With r2SCAN+rVV10, we obtain for the band of the Si-O stretch of OH bonded to Si (mixed with the motion of the slab's own bonds; the lower in wavenumber of 2 such; 3 modes per cell) at the reacting site after the step O-SiMe3* + MoO2Cl2 → O-MoO2Cl* + SiMe3Cl (earlier: SiMe3(NMe2) binds at O-H and loses NMe2 as HNMe2) on (101)-oriented alpha-cristobalite SiO2 with 4.9 Q3 Si-OH surface sites per nm² (cell area 1.6 nm²) (remark: the product may have lower forms) a mean bond length ⟨r⟩ of the stretching bonds of 1.630 Å, a k∥ (Cartesian, interatomic, along the bond) of 26.1 eV/Å² and a relative weight of the specified vibration in the band of 71 %.